When Hf0.5Zr0.5O2:Yb (Pca2₁, 12.5% cation-site substitution, 3.12% of O sites vacant for charge balance) (zero external stress, single Hf14Zr14Yb4O62 SQS cell, concerted ferroelectric switching via tetragonal geometry) is calculated with HSE06 on r²SCAN+rVV10 geometries (remark: not checked against measurements; the reversed state isn't stable), the Eb to reach the tetragonal phase is 22.0 meV per formula unit. We ran scalar-relativistic ωB97M-V on an isolated pair of neutral Te and I atoms (lowest electronic state found, relative to the separate atoms) (remark: not checked against measurements) and found that its interatomic potential at 2.4 Å is -1.533 eV. We ran transition-state theory on optB88-vdW//r²SCAN+rVV10 on MoCl5 adsorbed on a full inhibitor layer of ethanol (bound by EtOH → C2H5O* + ½ H2; 5.7 per nm²) on Ru(0001) (clean surface) (slab cell with a surface area of 1.57 nm²) (remark: not checked against measurements; it binds more strongly between the inhibitors; the adsorbed precursor is ionized, so this holds only at about one per cell; with estimated vibrations) and found that its Arrhenius parameter Ea of molecular desorption at 400 °C is 1.52 eV, its log10 of the molecular desorption rate constant in s⁻¹ at 250 °C is 2.2, its log10 of the molecular desorption rate constant in s⁻¹ at 400 °C is 5.5 and its log10 of the molecular desorption rate constant in s⁻¹ at 550 °C is 7.5. When trisilylamine adsorbed on bare TiN(100) (coverage 0.86 per nm², reacted: its N on 1 Ti, 2 of its Si on 1 N, 4 of its H on 1 Ti, rearranged, and in the adsorbate 1 Si-H bond opened and 1 Si-H bond formed) is calculated with r²SCAN+rVV10 (remark: this method missed its lab check; other products may be lower), the reaction energy for chemisorption from the gas, with reaction at the surface (negative = exothermic) is -2.49 eV. We ran r²SCAN+rVV10 on wurtzite AlN with Y on 16.7% of the cation sites ((0001) film at +3% biaxial strain, one quasi-random Al40Y8N48 cell, single domain) (remark: not checked against measurements) and found that its elastic modulus C11 is 282 GPa, its elastic modulus C12 is 109 GPa, its elastic modulus C13 is 109 GPa, its elastic modulus C33 is 240 GPa and its elastic modulus C44 is 110 GPa. When the wet-etch step in which aqueous H3O⁺ hydrolyzes the Si-C bond of a Si(CH2SiH3)2F-CH2SiH3 cluster representing SiC or SiCO (3 additional explicit water molecules, 1 M etchant, direct pathway without adduct formation) is calculated with LC-ωPBE-D3(BJ)/SMD//B3LYP-D4 (remark: this method missed its lab check; the change with temperature is unreliable; probably too high, as the hydronium must stay beside the bond), the log10 of the Eyring rate constant per bond (s⁻¹) at 80 °C and 1 M etchant is -14.0 and the log10 of the Eyring rate constant per bond (s⁻¹) at 160 °C and 1 M etchant is -10.8. We ran ωB97M-V//ωB97X-D3(BJ) on gaseous BMe (name: methylboron) and found that its E(cation//cation) − E(cation//neutral) is -0.06 eV. We ran r²SCAN molecular dynamics on the recoil ejection of GeH2 from the surface of H-terminated Si0.5Ge0.5(100)-(2×1) (one H per dimer atom) after addition of 2.4 HF per nm² (kick along the outward normal to the group GeH2 as a whole, which has 1 Ge-Si and 1 Ge-Ge bonds to the surface and whose Ge lies 2.98 Å below the highest atom, 1.22 nm² cell at 0 K, one trajectory after a recoil of 5.64 eV) and found that its m(GeH2) within the atomic spheres at t = 323.8 fs is 0.00 Bohr magnetons. When the reaction Ru(cymene)(chd) → Ru(cymene)* + chd (Ru(cymene)(chd) = (1,3-cyclohexadiene)(p-cymene)ruthenium) on native oxide of tungsten, modeled as amorphous WO3 with 4.1 OH per nm² (1.46 nm² periodic slab, gas held at 10 Pa) is calculated with transition-state theory on rev-vdW-DF2//r²SCAN+rVV10 (remark: this method missed its lab check on sticking probabilities; a lower path may exist; an upper limit; from a constrained structure, not a true saddle; one patch of a glass that a learned potential made; with estimated vibrations), the log10 of the reaction probability per impingement at T = 250 °C is -14.1. When an In atom (with a share of the trapped electrons; neighbours O at 2.16, 2.18, 2.20 and 2.29 Å; nearest metal Ga at 2.64 Å; 2.96 Å from the defect) at interstitial H (charge -1; as a hydroxyl; nearest metals Zn at 2.7 Å, In at 2.8 Å, Ga at 2.8 Å, In at 3.0 Å and Zn at 3.1 Å) in InGaZnO4 in a low-density amorphous state at 5.24 g/cm³ is calculated with LAK ΔSCF on r²SCAN geometries (remark: not checked against measurements; a learned potential made the glass; metals trap two of the electrons, and in HSE06 such forms are almost never as stable as charge +1; includes a lasting rearrangement of the glass; without the cell's charged background, about 0.2 eV higher per unit of positive charge), the In 3d core-level binding energy shift relative to the In average in the defect-free film is -0.61 eV. We ran PBEsol on HSE06 geometries on a C-vacancy complex (C_Si–V_Si) in Si (charge -1, spin 1/2, about Cs symmetry, nucleus: Si with 4 Si at 2.34 to 2.38 Å, 5.91 Å from the atom with the most spin, mean of 2 alike) and found that its integrated spin magnetization in the atom's Voronoi volume is 0.025 electrons. When gaseous HfCl(NH2) (name: amidochlorohafnium) is calculated with ωB97M-V//ωB97X-D3(BJ) (remark: not checked against measurements; the spin-orbit correction may lower a closed shell slightly too much), the vertical IE is 7.39 eV, the IE_ad is 6.99 eV, the vertical electron affinity is 0.50 eV and the AEA is 0.65 eV. We ran PBEsol + transition-state theory with r²SCAN vibrations on V_Al on the Al/Ni-terminated (211) surface of CsCl-type NiAl (bulk-truncated surface) (remark: the same calculation in r2SCAN missed its lab check on pure metals' adatoms) and found that its log10[Dd (cm²/s)] along [01-1] at T = 300 °C is -12.2, its log10 of the surface diffusion coefficient for mass transport times layer thickness, δD_s in cm³/s, at 100 °C along [01-1] for the stoichiometric crystal is -35.6, its log10 of the surface diffusion coefficient for mass transport times layer thickness, δD_s in cm³/s, at 300 °C along [01-1] for the stoichiometric crystal is -26.6 and its log10 of the surface diffusion coefficient for mass transport times layer thickness, δD_s in cm³/s, at 400 °C along [01-1] for the stoichiometric crystal is -24.1. When the H–Xe pair (neutral atoms, isolated) (unrestricted formalism, lowest electronic state obtained) is calculated with scalar-relativistic r²SCAN, the ⟨S**2⟩ at r = 0.05 Å is 0.75, the ⟨S**2⟩ at r = 0.07 Å is 0.75, the ⟨S**2⟩ at r = 0.1 Å is 0.75, the ⟨S**2⟩ at r = 0.125 Å is 0.75, the ⟨S**2⟩ at r = 0.15 Å is 0.75 and the ⟨S**2⟩ at r = 0.2 Å is 0.75. When Nd-doped tetragonal (P42/nmc) ZrO2 with Nd on 6.25% of cation sites and compensating vacancies on 1.56% of O sites (σ = 0, single SQS configuration, Zr30Nd2O63) is calculated with HSE06 (remark: not checked against measurements; the cell is held, and may deform if free), the mean electronic dielectric constant is 4.68. When CNH2* dissociation to CNH* + H* at the (111) surface of nickel is calculated with r²SCAN+rVV10//rev-vdW-DF2 (remark: the same calculation in rev-vdW-DF2 missed its lab check), the activation energy from the adsorbed reactant is 1.32 eV. When the reaction [C4H9O3P]H* + HfCp2Me2 → [C4H9O3P]Hf(C5H5)2Me* + CH4 (HfCp2Me2 = bis(cyclopentadienyl)dimethylhafnium) at a full inhibitor layer of butylphosphonic acid (bound by BuPO3H2 + OH* → PC4H10O3* + H2O; 3.4 per nm²) on amorphous SiO2 with 4.1 OH/nm² (1.45 nm² periodic slab, gas held at 10 Pa) is calculated with transition-state theory on HSE06-D3(BJ)//r²SCAN+rVV10 (remark: not checked against measurements; one patch of a glass that a learned potential made; the slab has a lower form; with estimated vibrations), the Ea(from adsorbed state, 250 °C) in the Arrhenius rate law is 0.55 eV, the log k (base 10, k in s⁻¹) for the surface reaction from the adsorbed state at 250 °C is 7.0, the log10 of the reverse rate constant in s⁻¹ at 250 °C is -4.7 and the log10 of the reaction probability per impingement at T = 250 °C is -4.7. We ran LDA on wurtzite AlN with Ca on 25% of the cation sites and Ge on 25% of the cation sites (stress-free, one quasi-random Al24Ca12Ge12N48 cell) (remark: the same calculation in r2SCAN+rVV10 missed its lab check) and found that its kt² is 8.3 %. We ran r²SCAN+rVV10 on the reaction O-H* + O-Sn(NMe2)3* → (O)2Sn(NMe2)2* + HNMe2 (later ligand exchange; following O-H* + Sn(NMe2)4 → O-Sn(NMe2)3* + HNMe2; the grafted Sn is bonded to one O and one OH of the surface) on hydroxylated β-Ga2O3(010) with a terminal-OH coverage of 5.8 per nm² and a bridging-OH coverage of 5.8 per nm² (lateral cell area of 1.37 nm²) (remark: this method missed its lab check on barriers; a higher saddle may lie on the way) and found that its activation energy relative to the initial point of the path is 0.24 eV, its reverse activation barrier measured from the adsorbed final state is 0.41 eV and its maximum uphill energy along the full pathway through desorption, from any state to any later one is 1.66 eV. When the reaction C6H13S* + H2O → HexSH + OH* at a full inhibitor layer of hexanethiol (bound by HexSH → C6H13S* + ½ H2; 6.1 per nm²) on Cu(111) (clean surface) (1.48 nm² periodic slab, gas held at 10 Pa) is calculated with transition-state theory on optB88-vdW//r²SCAN+rVV10 (remark: r2SCAN+rVV10 missed its lab check on layers' densities and losses; a higher saddle may lie on the way), the log10 of the reverse rate constant in s⁻¹ at 250 °C is 12.8 and the log10 of the reaction probability per impingement at T = 250 °C is -15.4. When the bond-breaking step that turns adsorbed COOH into adsorbed CO2 plus hydrogen adatom on Al/Co-terminated CoAl(110) is calculated with optB88-vdW//rev-vdW-DF2 (remark: the same calculation in rev-vdW-DF2 missed its lab check), the activation energy from the adsorbed reactant is 1.04 eV. We ran r²SCAN-D4//PBE0-D3(BJ) on the gas-phase reaction WOBr4 + SiH4 → W(O)HBr3 + SiH3Br (remark: not checked against measurements) and found that its single-step enthalpy barrier at 298 K from separated reactants is 75.7 kJ/mol. We ran HSE06 on wurtzite-structure Ga0.75Sc0.25N with 8.33% of its cation sites occupied by Gd (σ = 0, single SQS configuration, Ga32Sc12Gd4N48) (remark: not checked against measurements) and found that its √(C33^D/ρ) is 6.77 km s⁻¹. We ran harmonic transition-state theory on r²SCAN+rVV10//rev-vdW-DF2 on CH3CHCH2* dissociation to CH2CHCH2* + H* at the (211) surface of rhodium (remark: the same calculation in rev-vdW-DF2 missed its lab check on barriers; the slab's lower magnetic state isn't used) and found that its log10(kf/s⁻¹) at 200 °C is 12.1, its log10(kf/s⁻¹) at 300 °C is 12.2, its log10(kf/s⁻¹) at 400 °C is 12.3, its log10(k_rev/s⁻¹) at 300 °C, per site at unit coverages is 6.6 and its log₁₀ of the surface reaction probability per collision from the gas phase at 300 °C is 0.0. We ran ωB97X-D3(BJ) on the reactant complex of the gas-phase protolysis MoOCl4 + N2H4 → MoO(NH2NH)Cl3 + HCl (singlet) and found that its separation of the hydrogen and chlorine atoms between which the reaction forms a bond is 2.64 Å and its Mayer bond order of the H–Cl bond formed in the reaction is 0.03. We ran HSE06-D3(BJ)//r²SCAN+rVV10 on the reaction Hf(NH2)2* + 2 F* → Hf vacancy + HfF2(NH2)2(g) at a top Hf atom (originally bonded to already come out onto the surface, 6.3 Å from its site, and has 6 F) on F-covered monoclinic HfO2(-111), 18.3 F atoms/nm² (on a reconstructed surface, cell area 1.31 nm²) (remark: not checked against measurements; the surface has many rebuilt forms, and lower ones may exist; the surface is metastable, as it has a lower form) and found that its desorption energy of the volatile etch product is 3.42 eV. When the reaction Ta-O + NH3 → Ta-NH2 + H-O of one molecule with one Ta-O bond in amorphous Ta2O5 (at one 2.07 Å bond picked as typical, with the attacked Ta bonded to 6 O, and the leaving O to 3 Ta at angles of 106° and 106° to the bond) is calculated with r²SCAN+rVV10 (remark: not checked against measurements; a learned potential made the glass; other bonds change too; the search is unsure in glasses with a metal), the energy of the pre-reaction complex relative to the gas-phase molecule and the bare glass is 0.37 eV. We ran r²SCAN with HSE06 band edges on interstitial Cr in ZrO2 in P42/nmc (remark: a lower state may be missing; a charge may not be stable) and found that its zero-phonon transition energy for hole capture by the q = +2 defect is 3.73 eV, its dFC (hole capture, initial charge state +2) is 0.95 eV, its mean energy of the phonons coupled to hole capture by a centre of charge +2 is 62 meV, its HR factor S, lower limit (h⁺ capture, charge state +2) is 15.2, its classical nonradiative hole-trapping barrier (defect charge +2 before capture) is 2.05 eV and its photoluminescence linewidth at 300 K for recombination of a valence-band hole with the defect in charge state +2 is 0.63 eV. When an O atom (of a hydroxyl; neighbours In at 2.18 Å (which has 6 O), In at 2.24 Å (6 O), In at 2.61 Å (5 O); H at 0.975 Å; 0.97 Å from the defect) at interstitial H (charge -1; as a hydroxyl; nearest metals In at 2.4 Å, In at 2.5 Å, Ga at 2.8 Å, In at 2.9 Å and In at 3.0 Å) in amorphous In-Ga mixed oxide with a molar In-to-Ga ratio of 1:1 is calculated with r2SCAN (remark: such values missed their lab check; a learned potential made the glass; it may ionize in a larger cell; metals trap two of the electrons, and in HSE06 such forms are almost never as stable as charge +1; includes a lasting rearrangement of the glass; the sign means little, as η is near 1), the ¹⁷O QCC (C_Q) is -5.55 MHz and the quadrupolar asymmetry parameter ηQ is 0.85. We ran RPBE on rescaled r²SCAN geometries on a freestanding nanowire (growth direction [100], diameter 0.84 nm) of Ir in Fm-3m (15 atoms per unit cell, T = 300 K, transport along the wire axis) (remark: not checked against measurements; the relaxation wasn't fully converged; functionals differ widely on its moments) and found that its ballistic Landauer conductance at μ − EF = -0.2 eV is 6.94 G₀, its ballistic Landauer conductance at μ − EF = -0.1 eV is 8.70 G₀, its ballistic Landauer conductance at μ − EF = +0.1 eV is 8.36 G₀ and its ballistic Landauer conductance at μ − EF = +0.2 eV is 8.99 G₀. We ran transition-state theory on r²SCAN+rVV10 (no better than guessing on published processes) on the initial uptake of MoCl5 after the inhibitor 1,3-dimethylimidazol-2-ylidene (100 Pa; a full layer wherever it stays) on bare Mo(110) vs. a-SiO2 (4.1 OH/nm²) (10 Pa precursor partial pressure) (remark: this method missed its lab check on sticking probabilities; first steps on ideal surfaces, not a film's selectivity; one patch of a glass that a learned potential made; the slab has a lower form; this approach missed its lab check on selectivity; uptake on Mo(110) may be too high; uptake on SiO2 may be too low) and found that its orders of magnitude by which uptake on Mo(110) is faster than on SiO2 at 250 °C is 0.0, its orders of magnitude by which uptake on Mo(110) is faster than on SiO2 at 400 °C is 1.8 and its orders of magnitude by which uptake on Mo(110) is faster than on SiO2 at 550 °C is 2.2. When Heusler ScNi2Sn (r2SCAN-optimized geometry) is calculated with HSE06, the average Fermi velocity is 5.78 ×10⁵ m/s.